Calculated properties

V₂RbCsN₄ [#216] by PET-OMAD-S (machine-learned potential) -> bulk modulus 111 GPa
GaAl₂PBi₂ [#44] by PET-MAD-S 1.6 (machine-learned potential) -> bulk modulus 51 GPa
MgCa₃PSbI₂ [#6] by PET-MAD-S 1.6+D3(BJ) (machine-learned potential) -> bulk modulus 31 GPa
SnPbSeTe [#160] by PET-OMAD-S (machine-learned potential) -> bulk modulus 45 GPa
WV2N [C2/m] by PBEsol -> bulk modulus 281 GPa
Co₃PdSi₄ [#146] by PET-OMAD-S (machine-learned potential) -> bulk modulus 214 GPa
Zn₂HgCdTe₄ [#8] by SevenNet-0 (machine-learned potential) -> bulk modulus 38 GPa
MgGeTe₂ [#166] by PET-OMat-S (machine-learned potential) -> bulk modulus 47 GPa